DFT results

Within DFT-PBEsol, Sn5Cu3O8 (space group #99) (-2.25% biaxial strain in the (001) plane, other dimensions held) is found to have a calculated band gap of 0.00 eV.

Within hybrid DFT (HSE06), SnSi2O6 (space group #5) (on the lattice of GeSi2O6) is found to have a calculated band gap of 5.21 eV.